Relaxed structures from a DFT study of an O vacancy near the interface of orthorhombic HfO2(100) on amorphous Al2O3

They can include metastable forms and reference structures, such as a clean host or a free molecule. Learned potentials proposed many of the starting structures, and made any amorphous part.

A periodic cell (Al54Hf50O180, charge -2), relaxed in r2SCAN:
284
Lattice="11.2608 0 0 0.0512 11.2991 0 0 0 24.4026" pbc="T T T"
O 6.155 1.579 0.123
O 1.38 3.409 0.148
O 7.088 3.95 0.062
O 3.603 8.141 0.097
O 7.497 8.639 0.106
O 4.488 10.716 0.081
O 4.658 4.446 0.243
O 8.593 6.081 0.165
O 10.036 10.05 0.358
O 8.904 2.157 0.469
O 11.083 6.462 0.522
O 1.814 10.956 0.536
Hf 6.361 11.073 1.018
Hf 1.876 1.674 1.135
Hf 4.125 6.36 1.059
Hf 8.818 4.223 1.169
Hf 11.048 8.339 1.225
Hf 1.053 5.054 1.428
Hf 5.465 2.998 1.5
Hf 7.537 7.176 1.517
Hf 3.247 9.68 1.456
Hf 9.832 0.621 1.569
O 3.727 1.78 1.805
O 1.547 8.508 2.041
O 8.137 10.902 1.971
O 10.602 3.971 2.066
O 5.913 6.133 2.222
O 9.438 7.873 2.412
O 5.08 10.129 2.437
O 0.427 1.135 2.491
O 2.797 5.606 2.518
O 7.281 3.362 2.552
O 5.982 1.173 2.74
O 3.87 7.92 2.678
O 1.636 3.368 2.755
O 8.342 5.616 2.786
O 10.553 10.191 2.796
O 0.402 6.291 3.124
O 7.114 8.49 3.106
O 9.366 1.722 3.24
O 4.858 3.919 3.241
O 2.64 10.782 3.179
Hf 8.8 9.611 3.719
Hf 11.155 2.849 3.808
Hf 2.137 7.348 3.756
Hf 4.248 0.552 3.859
Hf 6.569 5.074 3.855
Hf 7.506 1.784 4.077
Hf 9.873 6.309 4.102
Hf 5.34 8.55 4.054
Hf 0.798 10.759 4.125
Hf 3.036 4.053 4.161
O 3.142 2.031 4.63
O 9.948 4.271 4.648
O 0.893 8.726 4.582
O 7.637 11.033 4.605
O 5.431 6.549 4.692
O 0.224 1.21 5.12
O 2.402 5.805 5.135
O 9.181 8.04 5.073
O 4.756 10.237 5.07
O 6.91 3.49 5.17
O 3.516 8.083 5.297
O 10.176 10.316 5.324
O 5.74 1.268 5.412
O 1.272 3.515 5.38
O 8.048 5.779 5.363
O 8.821 1.994 5.822
O 4.351 4.315 5.842
O 11.06 6.513 5.838
O 6.614 8.778 5.811
Hf 2.064 1.373 6.359
Hf 8.712 4.043 6.383
Hf 4.204 6.379 6.397
Hf 11.012 8.649 6.362
Hf 6.47 10.816 6.38
Hf 3.123 9.755 6.571
Hf 9.99 0.595 6.695
Hf 0.969 5.061 6.724
Hf 7.772 7.378 6.697
Hf 5.47 2.897 6.751
O 6.06 6.238 7.25
O 10.491 3.956 7.308
O 1.554 8.443 7.258
O 8.279 10.77 7.29
O 3.752 1.914 7.398
O 2.761 5.628 7.696
O 9.52 7.946 7.748
O 0.449 1.176 7.762
O 7.26 3.407 7.765
O 5.004 10.186 7.778
O 6.13 1.149 8.016
O 8.432 5.656 7.972
O 3.911 7.908 7.964
O 10.613 10.167 7.982
O 1.514 3.51 8.171
O 2.627 10.941 8.294
O 9.362 1.727 8.479
O 4.93 4.008 8.516
O 0.397 6.258 8.466
O 7.159 8.489 8.452
Hf 2.13 7.351 8.949
Hf 4.38 0.608 8.968
Hf 11.051 2.865 9.037
Hf 6.608 5.166 8.991
Hf 8.822 9.687 9.022
Hf 0.814 10.826 9.247
Hf 3.09 3.993 9.329
Hf 9.864 6.387 9.314
Hf 5.347 8.572 9.336
Hf 7.576 1.859 9.391
O 5.361 6.528 9.825
O 0.954 8.799 9.867
O 3.196 1.96 9.952
O 10.029 4.366 10.008
O 7.69 11.125 9.95
O 2.446 5.721 10.226
O 0.175 1.21 10.325
O 6.976 3.594 10.359
O 9.265 8.111 10.389
O 8.027 5.881 10.527
O 4.707 10.33 10.462
O 3.509 8.053 10.629
O 10.27 10.406 10.572
O 5.718 1.349 10.668
O 1.322 3.461 10.777
O 6.713 8.869 11.01
O 2.107 10.887 11.121
O 8.847 2.046 11.161
O 4.347 4.251 11.236
O 11.083 6.616 11.177
Hf 1.893 1.569 11.504
Hf 8.602 4.174 11.624
Hf 4.094 6.276 11.586
Hf 11.029 8.73 11.581
Hf 6.498 10.838 11.647
Hf 0.807 5.051 11.884
Hf 7.844 7.414 11.919
Hf 9.991 0.63 12.111
Hf 3.388 9.538 12.059
Hf 5.345 2.755 12.151
O 5.893 6.784 12.34
O 8.402 10.649 12.642
O 3.43 1.955 12.737
O 10.411 4.102 12.655
O 2.376 5.909 12.72
O 1.497 8.515 12.75
O 0.419 1.618 12.931
O 7.091 3.426 12.952
O 8.332 5.714 13.081
O 9.652 8.079 13.078
O 11.059 10.318 13.065
O 6.135 0.951 13.158
O 5.192 9.82 13.168
O 3.814 7.716 13.403
O 7.368 8.241 13.808
O 9.403 1.941 13.898
Al 10.939 2.952 13.926
O 1.381 3.861 13.895
Al 5.62 7.763 13.87
O 2.846 10.437 13.853
Al 2.113 7.158 14.005
Al 8.661 9.494 14.015
O 4.419 3.777 14.128
Al 1.185 9.896 14.141
Al 2.902 2.878 14.156
Al 7.896 2.713 14.322
O 0.317 6.346 14.425
Al 7.672 5.707 14.711
Al 10.132 7.327 14.676
Al 6.38 0.338 14.776
O 5.925 6.065 14.794
Al 4.203 9.936 14.944
Al 4.47 5.15 15.177
O 7.768 10.528 15.213
O 2.762 5.817 15.342
O 1.576 8.409 15.254
O 8.082 4.116 15.401
Al 0.976 4.945 15.37
O 10.002 9.018 15.36
O 6.964 1.815 15.462
O 2.351 2.107 15.542
O 5.25 8.505 15.461
O 10.783 3.839 15.578
O 0.762 10.953 15.594
O 8.893 6.581 15.709
O 5.004 0.002 15.764
Al 1.638 0.909 16.482
O 3.229 9.926 16.476
Al 10.975 9.925 16.545
Al 9.352 3.952 16.647
O 4.43 4.865 16.934
Al 2.214 8.624 16.906
Al 8.179 10.263 16.906
Al 6.085 8.115 16.968
Al 7.293 1.978 17.151
O 1.162 5.225 17.196
O 9.04 2.302 17.28
O 7.821 8.597 17.291
Al 2.916 5.66 17.437
O 6.622 6.433 17.419
O 9.774 10.844 17.413
Al 4.332 10.976 17.449
Al 8.531 6.86 17.623
O 7.252 0.285 17.709
O 0.448 1.384 17.73
O 3.099 7.378 17.74
O 2.778 0.65 17.828
O 0.732 9.16 17.782
O 6.416 3.202 17.883
Al 5.913 4.837 17.9
O 5.323 9.394 17.896
O 8.975 5.062 17.969
Al 10.05 1.164 18.234
O 10.289 7.158 18.214
Al 0.209 5.852 18.559
O 5.031 0.296 18.988
Al 1.632 1.106 19.139
O 3.102 5.35 19.269
Al 0.042 8.334 19.273
Al 6.869 0.116 19.427
O 1.212 6.998 19.453
Al 4.987 9.218 19.588
O 1.669 2.864 19.704
O 5.825 4.928 19.665
O 7.957 6.791 19.709
Al 3.05 7.236 19.736
O 10.158 2.142 19.762
O 10.814 4.757 19.77
O 4.979 7.475 19.844
O 3.208 9.193 19.813
O 8.766 0.202 19.933
O 0.52 11.159 19.938
Al 9.004 5.142 19.951
O 9.78 8.886 20.113
Al 3.044 3.891 20.216
O 6.783 1.627 20.34
O 4.429 2.834 20.308
O 8.079 3.709 20.304
Al 6.283 6.448 20.332
O 6.413 9.994 20.337
Al 4.419 1.083 20.43
Al 0.089 3.222 20.397
O 2.735 0.573 20.487
Al 6.243 3.374 20.483
Al 8.565 1.992 20.618
Al 10.212 10.565 20.641
Al 2.046 10.225 20.728
O 0.815 8.926 20.952
Al 8.874 7.682 21.144
O 9.277 5.974 21.57
O 3.02 7.162 21.772
O 4.979 0.306 21.944
O 2.516 4.296 21.908
O 7.701 8.69 22.023
O 0.221 2.763 22.097
O 6.39 6.224 22.064
Al 6.306 10.268 22.101
O 6.199 3.481 22.29
O 8.706 2.054 22.381
O 0.466 6.331 22.423
Al 0.278 8.088 22.393
O 2.767 10.082 22.397
O 10.259 10.572 22.385
O 5.272 8.862 22.52
Al 2.128 5.894 22.637
Al 3.574 8.534 22.786
Al 1.794 2.986 22.897
O 9.827 7.982 22.87
Al 3.636 0.152 23.109
Al 6.557 7.747 23.105
Al 10.019 5.98 23.305
O 2.724 1.608 23.372
Al 7.281 2.459 23.433
Al 10.146 2.466 23.404
Al 6.015 4.944 23.41
Al 8.796 9.565 23.405
O 7.401 10.846 23.387
O 10.001 4.207 23.778
O 0.818 8.918 23.809
Al 0.261 10.662 23.801
O 11.111 1.118 24.221
O 5.87 6.649 24.31
O 2.416 5.823 24.357

A periodic cell (Al54Hf50O180, charge -1, net moment 1 μB), relaxed in r2SCAN:
284
Lattice="11.2608 0 0 0.0512 11.2991 0 0 0 24.4026" pbc="T T T"
O 6.166 1.585 0.108
O 7.087 3.952 0.051
O 3.608 8.155 0.106
O 7.483 8.668 0.12
O 4.492 10.728 0.089
O 1.383 3.414 0.153
O 4.662 4.459 0.239
O 8.587 6.097 0.164
O 10.042 10.056 0.363
O 8.932 2.17 0.488
O 11.082 6.468 0.531
O 1.817 10.96 0.546
Hf 6.387 11.065 0.976
Hf 1.887 1.676 1.13
Hf 4.13 6.373 1.057
Hf 8.823 4.236 1.154
Hf 11.055 8.347 1.226
Hf 1.059 5.067 1.423
Hf 5.498 3.018 1.479
Hf 7.529 7.191 1.517
Hf 3.25 9.692 1.463
Hf 9.844 0.622 1.559
O 3.744 1.784 1.82
O 1.555 8.519 2.047
O 8.146 10.905 1.973
O 10.602 3.992 2.069
O 5.915 6.129 2.219
O 9.434 7.891 2.415
O 0.433 1.149 2.489
O 2.808 5.617 2.521
O 5.087 10.163 2.454
O 7.295 3.382 2.551
O 6.017 1.193 2.708
O 3.877 7.942 2.695
O 1.637 3.382 2.763
O 8.348 5.632 2.786
O 10.568 10.206 2.808
O 0.406 6.31 3.128
O 7.098 8.497 3.12
O 9.376 1.731 3.239
O 4.875 3.918 3.238
O 2.651 10.816 3.19
Hf 8.8 9.624 3.707
Hf 4.303 0.605 3.775
Hf 11.134 2.861 3.779
Hf 2.135 7.373 3.762
Hf 6.578 5.095 3.855
Hf 7.521 1.804 4.073
Hf 3.062 4.074 4.125
Hf 9.867 6.328 4.087
Hf 5.322 8.598 4.081
Hf 0.815 10.796 4.133
O 3.159 2.027 4.619
O 0.898 8.75 4.59
O 7.642 11.043 4.607
O 9.962 4.286 4.656
O 5.422 6.562 4.691
O 0.207 1.238 5.132
O 2.402 5.81 5.131
O 9.177 8.058 5.077
O 4.689 10.317 5.093
O 6.915 3.509 5.173
O 3.519 8.099 5.325
O 10.203 10.332 5.334
O 5.751 1.286 5.373
O 1.296 3.518 5.387
O 8.055 5.792 5.361
O 8.81 2.001 5.827
O 4.329 4.294 5.849
O 11.062 6.529 5.832
O 6.586 8.798 5.819
Hf 1.982 1.715 6.378
Hf 8.716 4.056 6.387
Hf 4.204 6.372 6.396
Hf 10.993 8.647 6.359
Hf 6.464 10.839 6.379
Hf 3.117 9.733 6.647
Hf 9.962 0.593 6.701
Hf 5.479 2.878 6.74
Hf 0.963 5.109 6.72
Hf 7.758 7.386 6.698
O 6.056 6.223 7.245
O 3.775 1.774 7.327
O 10.524 3.945 7.294
O 1.538 8.436 7.266
O 8.274 10.762 7.292
O 0.47 1.119 7.734
O 2.752 5.619 7.704
O 9.518 7.93 7.749
O 7.26 3.398 7.76
O 5.017 10.176 7.775
O 6.134 1.14 8.009
O 8.431 5.644 7.962
O 3.902 7.903 7.967
O 10.608 10.159 7.987
O 1.591 3.388 8.06
O 2.657 10.786 8.428
O 9.379 1.729 8.48
O 4.914 3.965 8.502
O 0.399 6.22 8.47
O 7.158 8.47 8.454
Hf 4.382 0.574 8.995
Hf 11.069 2.851 9.023
Hf 6.606 5.146 8.989
Hf 2.13 7.347 8.968
Hf 8.819 9.671 9.034
Hf 3.092 3.993 9.334
Hf 9.855 6.371 9.321
Hf 5.35 8.555 9.349
Hf 0.814 10.786 9.27
Hf 7.579 1.845 9.396
O 5.35 6.504 9.816
O 3.183 1.943 9.918
O 0.932 8.764 9.882
O 7.688 11.113 9.949
O 10.018 4.333 9.983
O 2.436 5.712 10.227
O 0.175 1.196 10.302
O 6.964 3.578 10.355
O 9.261 8.094 10.393
O 8.025 5.863 10.516
O 4.711 10.309 10.474
O 3.506 8.037 10.63
O 10.266 10.388 10.586
O 5.712 1.332 10.666
O 1.304 3.457 10.71
O 6.719 8.854 11.004
O 8.837 2.025 11.159
O 4.332 4.232 11.217
O 11.067 6.589 11.181
O 2.09 10.875 11.156
Hf 1.884 1.556 11.489
Hf 8.598 4.155 11.622
Hf 4.09 6.263 11.592
Hf 11.019 8.713 11.604
Hf 6.496 10.822 11.658
Hf 0.806 5.034 11.874
Hf 7.843 7.396 11.926
Hf 9.982 0.616 12.124
Hf 3.384 9.52 12.073
Hf 5.343 2.743 12.154
O 5.888 6.777 12.332
O 10.408 4.086 12.639
O 3.42 1.953 12.717
O 2.368 5.899 12.713
O 8.396 10.635 12.651
O 1.493 8.503 12.754
O 0.414 1.617 12.912
O 7.093 3.404 12.946
O 8.321 5.695 13.073
O 9.649 8.064 13.09
O 11.055 10.309 13.076
O 6.117 0.937 13.16
O 5.194 9.795 13.164
O 3.808 7.697 13.396
O 7.365 8.224 13.811
O 9.402 1.933 13.896
Al 10.937 2.946 13.922
O 1.376 3.854 13.878
Al 5.612 7.76 13.868
O 2.85 10.423 13.861
Al 2.107 7.144 14.01
Al 8.654 9.482 14.029
Al 2.898 2.874 14.142
O 4.418 3.772 14.108
Al 1.185 9.89 14.152
Al 7.899 2.712 14.329
O 0.32 6.34 14.428
Al 7.669 5.713 14.71
Al 10.143 7.326 14.694
Al 6.378 0.338 14.784
O 5.92 6.059 14.786
Al 4.201 9.93 14.959
Al 4.47 5.139 15.173
O 7.763 10.524 15.22
O 2.76 5.802 15.334
O 1.578 8.401 15.258
O 8.078 4.119 15.397
Al 0.978 4.937 15.371
O 10.002 9.019 15.368
O 6.96 1.816 15.464
O 2.35 2.104 15.528
O 5.242 8.497 15.461
O 10.781 3.838 15.569
O 0.764 10.953 15.597
O 8.896 6.577 15.709
O 5.053 11.297 15.768
Al 1.65 0.907 16.48
O 3.223 9.928 16.485
Al 9.35 3.965 16.64
Al 10.974 9.93 16.553
O 4.43 4.857 16.93
Al 2.212 8.621 16.912
Al 8.178 10.267 16.915
Al 6.085 8.114 16.967
Al 7.293 1.982 17.155
O 1.162 5.22 17.196
O 9.041 2.312 17.265
O 7.823 8.598 17.292
Al 2.918 5.652 17.44
O 6.622 6.433 17.412
O 9.775 10.855 17.42
Al 4.333 10.976 17.455
Al 8.529 6.862 17.629
O 7.256 0.291 17.719
O 0.462 1.395 17.724
O 3.098 7.372 17.738
O 2.788 0.66 17.83
O 0.73 9.16 17.786
O 6.416 3.201 17.899
Al 5.914 4.839 17.897
O 5.323 9.394 17.892
O 8.968 5.064 17.97
Al 10.064 1.187 18.206
O 10.29 7.154 18.218
Al 0.212 5.849 18.563
O 5.033 0.285 18.995
Al 1.638 1.109 19.141
O 3.102 5.349 19.27
Al 0.043 8.332 19.277
Al 6.873 0.113 19.438
O 1.212 6.996 19.459
Al 4.982 9.224 19.583
O 1.664 2.864 19.71
O 5.825 4.938 19.661
O 7.954 6.797 19.707
Al 3.05 7.237 19.734
O 10.151 2.129 19.754
O 10.81 4.751 19.769
O 4.973 7.481 19.844
O 3.204 9.196 19.812
Al 9.001 5.141 19.948
O 0.523 11.163 19.94
O 8.743 0.19 19.975
O 9.783 8.887 20.116
Al 3.041 3.892 20.218
O 6.772 1.628 20.346
O 4.427 2.837 20.301
O 8.079 3.705 20.304
Al 6.279 6.456 20.329
O 6.412 9.985 20.337
Al 4.426 1.088 20.43
Al 0.08 3.214 20.395
O 2.741 0.577 20.493
Al 6.241 3.378 20.461
Al 8.559 1.983 20.62
Al 10.211 10.57 20.642
Al 2.046 10.23 20.728
O 0.817 8.928 20.956
Al 8.871 7.686 21.137
O 9.275 5.981 21.566
O 3.022 7.166 21.78
O 4.986 0.312 21.948
O 2.516 4.297 21.914
O 7.708 8.698 22.032
O 0.216 2.763 22.099
O 6.388 6.239 22.064
Al 6.31 10.27 22.093
O 6.189 3.5 22.275
O 8.701 2.062 22.386
O 0.466 6.334 22.431
Al 0.281 8.092 22.395
O 2.765 10.088 22.403
O 10.263 10.569 22.389
O 5.272 8.874 22.53
Al 2.129 5.896 22.637
Al 3.573 8.54 22.789
Al 1.79 2.987 22.896
O 9.829 7.983 22.88
Al 3.64 0.157 23.106
Al 6.556 7.76 23.106
Al 10.017 5.992 23.297
O 2.727 1.612 23.387
Al 7.257 2.475 23.393
Al 10.144 2.471 23.407
Al 6.015 4.96 23.399
Al 8.807 9.57 23.399
O 7.405 10.854 23.384
O 10.001 4.218 23.776
O 0.822 8.919 23.815
Al 0.268 10.663 23.796
O 11.121 1.119 24.218
O 5.876 6.662 24.314
O 2.419 5.833 24.361

A periodic cell (Al54Hf50O180, charge -2), relaxed in r2SCAN:
284
Lattice="11.2608 0 0 0.0512 11.2991 0 0 0 24.4026" pbc="T T T"
O 6.193 1.631 0.12
O 7.102 4.004 0.058
O 3.567 8.182 0.114
O 7.491 8.664 0.095
O 4.499 10.744 0.14
O 1.39 3.382 0.223
O 4.662 4.48 0.187
O 8.596 6.122 0.174
O 10.034 10.033 0.354
O 1.83 10.945 0.419
O 8.908 2.202 0.467
O 11.09 6.467 0.519
Hf 4.121 6.39 1.046
Hf 6.38 11.117 0.974
Hf 1.96 1.58 1.176
Hf 8.835 4.272 1.171
Hf 11.043 8.329 1.233
Hf 9.83 0.623 1.52
Hf 5.525 3.112 1.469
Hf 1.072 5.059 1.454
Hf 7.508 7.21 1.52
Hf 3.237 9.69 1.561
O 3.838 1.952 1.789
O 8.127 10.882 1.969
O 10.597 4.05 2.101
O 1.512 8.663 2.104
O 5.942 6.043 2.172
O 0.324 1.276 2.344
O 9.409 7.93 2.404
O 2.813 5.629 2.528
O 5.05 10.23 2.532
O 7.331 3.416 2.569
O 3.974 7.872 2.613
O 6.057 1.229 2.697
O 2.515 0.062 2.832
O 1.632 3.396 2.824
O 8.362 5.677 2.798
O 10.568 10.25 2.814
O 0.411 6.411 3.093
O 7.049 8.516 3.111
O 9.352 1.73 3.223
O 4.899 3.932 3.284
Hf 4.325 0.701 3.698
Hf 8.808 9.639 3.689
Hf 11.12 2.818 3.763
Hf 2.182 7.517 3.79
Hf 6.595 5.121 3.864
Hf 7.535 1.838 4.071
Hf 3.059 4.116 4.116
Hf 9.897 6.34 4.072
Hf 5.259 8.665 4.08
Hf 0.994 10.633 4.055
O 0.704 8.64 4.628
O 7.681 11.061 4.627
O 3.205 2.058 4.667
O 9.962 4.291 4.653
O 5.444 6.569 4.69
O 0.318 1.162 5.043
O 2.383 5.838 5.148
O 9.125 8.062 5.079
O 4.681 10.435 5.139
O 6.929 3.531 5.196
O 5.799 1.318 5.362
O 1.274 3.525 5.399
O 8.059 5.798 5.378
O 3.598 8.034 5.398
O 10.259 10.309 5.379
O 8.867 2.024 5.815
O 6.55 8.827 5.819
O 4.312 4.285 5.876
O 10.988 6.489 5.878
Hf 1.944 1.76 6.344
Hf 8.729 4.077 6.38
Hf 4.222 6.328 6.405
Hf 10.915 8.588 6.377
Hf 6.469 10.864 6.37
Hf 3.172 9.712 6.57
Hf 9.959 0.572 6.665
Hf 5.476 2.864 6.726
Hf 0.965 5.117 6.704
Hf 7.716 7.396 6.675
O 1.52 8.528 7.233
O 3.774 1.67 7.273
O 10.533 3.95 7.31
O 6.06 6.215 7.261
O 8.283 10.768 7.3
O 0.459 1.1 7.687
O 2.737 5.623 7.721
O 7.257 3.388 7.763
O 9.466 7.919 7.76
O 5.028 10.16 7.772
O 6.132 1.135 8.01
O 1.61 3.358 8.035
O 8.423 5.632 7.974
O 3.889 7.896 7.98
O 10.609 10.144 7.995
O 2.669 10.76 8.417
O 9.379 1.724 8.484
O 4.898 3.943 8.502
O 0.39 6.259 8.46
O 7.143 8.476 8.459
Hf 4.366 0.559 8.976
Hf 11.061 2.84 9.004
Hf 6.603 5.129 8.991
Hf 2.126 7.363 8.952
Hf 8.813 9.671 9.033
Hf 0.832 10.766 9.245
Hf 3.079 4.005 9.332
Hf 9.843 6.361 9.318
Hf 5.339 8.555 9.341
Hf 7.577 1.841 9.386
O 5.344 6.492 9.819
O 3.182 1.944 9.899
O 0.931 8.76 9.886
O 10.024 4.326 9.986
O 7.685 11.111 9.954
O 2.419 5.727 10.227
O 0.194 1.181 10.27
O 6.955 3.565 10.365
O 9.255 8.087 10.392
O 8.019 5.851 10.523
O 4.71 10.303 10.48
O 3.498 8.037 10.635
O 10.261 10.383 10.589
O 5.708 1.326 10.667
O 1.303 3.458 10.695
O 6.713 8.848 11.013
O 8.843 2.022 11.16
O 4.319 4.23 11.218
O 11.056 6.583 11.185
O 2.096 10.868 11.154
Hf 1.886 1.551 11.466
Hf 8.599 4.146 11.624
Hf 4.083 6.263 11.589
Hf 11.013 8.708 11.602
Hf 6.489 10.818 11.655
Hf 0.801 5.029 11.867
Hf 7.835 7.389 11.925
Hf 9.98 0.603 12.114
Hf 5.345 2.736 12.141
Hf 3.385 9.518 12.075
O 5.882 6.764 12.338
O 10.406 4.081 12.641
O 3.416 1.948 12.706
O 2.36 5.896 12.711
O 8.392 10.633 12.654
O 1.487 8.496 12.757
O 0.412 1.614 12.889
O 7.093 3.396 12.949
O 8.318 5.686 13.079
O 9.639 8.057 13.085
O 11.053 10.302 13.075
O 6.11 0.935 13.158
O 5.19 9.797 13.176
O 3.806 7.691 13.399
O 7.356 8.217 13.809
O 9.408 1.92 13.896
Al 10.941 2.934 13.917
O 1.372 3.85 13.87
Al 5.609 7.743 13.877
O 2.844 10.414 13.866
Al 2.103 7.136 14.011
Al 8.645 9.474 14.028
Al 2.889 2.859 14.135
O 4.41 3.755 14.119
Al 1.18 9.879 14.152
Al 7.904 2.696 14.325
O 0.31 6.331 14.434
Al 7.665 5.688 14.716
Al 10.128 7.312 14.689
Al 6.366 0.327 14.78
O 5.916 6.039 14.791
Al 4.194 9.922 14.966
Al 4.459 5.124 15.178
O 7.746 10.507 15.218
O 2.753 5.793 15.328
O 1.579 8.392 15.259
O 8.091 4.097 15.402
Al 0.976 4.926 15.369
O 9.996 9.005 15.359
O 6.967 1.799 15.458
O 2.312 2.094 15.515
O 5.235 8.484 15.469
O 10.785 3.817 15.573
O 0.752 10.942 15.595
O 8.88 6.571 15.707
O 5.04 11.297 15.768
Al 1.612 0.909 16.484
O 3.22 9.918 16.494
Al 10.96 9.919 16.548
Al 9.358 3.928 16.655
O 4.415 4.846 16.936
Al 2.208 8.613 16.915
Al 8.159 10.253 16.915
Al 6.069 8.105 16.982
Al 7.29 1.971 17.15
O 1.161 5.21 17.196
O 9.034 2.286 17.303
O 7.808 8.583 17.292
O 6.609 6.419 17.417
O 9.756 10.831 17.408
Al 2.911 5.644 17.458
Al 4.317 10.983 17.461
Al 8.522 6.849 17.628
O 7.225 0.278 17.705
O 0.423 1.373 17.736
O 3.101 7.364 17.736
O 2.765 0.666 17.82
O 0.723 9.154 17.779
O 6.402 3.191 17.875
Al 5.901 4.825 17.903
O 5.321 9.402 17.901
O 8.979 5.053 17.963
O 10.286 7.151 18.203
Al 10.029 1.137 18.281
Al 0.204 5.846 18.555
O 5.01 0.304 19.004
Al 1.615 1.115 19.138
O 3.102 5.347 19.285
Al 11.294 8.327 19.267
Al 6.848 0.129 19.424
O 1.21 6.996 19.443
Al 4.981 9.225 19.594
O 1.671 2.873 19.705
O 5.818 4.924 19.667
O 7.953 6.787 19.696
Al 3.047 7.236 19.745
O 10.177 2.156 19.788
O 10.815 4.762 19.774
O 4.977 7.48 19.84
O 3.199 9.192 19.802
O 8.787 0.223 19.88
Al 9.005 5.138 19.948
O 0.502 11.153 19.928
O 9.765 8.878 20.094
Al 3.045 3.89 20.243
O 4.43 2.83 20.329
O 8.072 3.707 20.282
Al 6.28 6.448 20.324
O 6.406 10.01 20.342
O 6.791 1.622 20.359
Al 0.104 3.238 20.423
O 2.711 0.572 20.481
Al 4.392 1.08 20.457
Al 6.242 3.371 20.49
Al 8.575 2.005 20.618
Al 10.201 10.552 20.627
Al 2.036 10.222 20.721
O 0.803 8.922 20.942
Al 8.865 7.678 21.142
O 9.262 5.967 21.564
O 3.016 7.169 21.777
O 2.525 4.299 21.935
O 4.946 0.304 21.969
O 7.697 8.704 22.013
O 0.248 2.798 22.123
O 6.386 6.251 22.059
Al 6.284 10.291 22.104
O 6.227 3.511 22.287
O 8.724 2.075 22.375
O 0.462 6.324 22.411
Al 0.27 8.078 22.383
O 2.756 10.078 22.385
O 10.223 10.536 22.368
O 5.256 8.883 22.525
Al 2.125 5.899 22.644
O 9.816 7.967 22.85
Al 3.556 8.542 22.805
Al 1.808 3.004 22.964
Al 6.551 7.778 23.099
Al 3.602 0.131 23.158
Al 10.017 5.994 23.302
O 2.758 1.628 23.396
Al 7.317 2.507 23.434
Al 10.163 2.483 23.405
Al 6.019 4.98 23.394
Al 8.796 9.565 23.392
O 7.392 10.865 23.385
O 10.002 4.228 23.78
O 0.797 8.892 23.807
Al 0.257 10.645 23.775
O 11.065 1.082 24.152
O 5.865 6.697 24.308
O 2.405 5.836 24.365
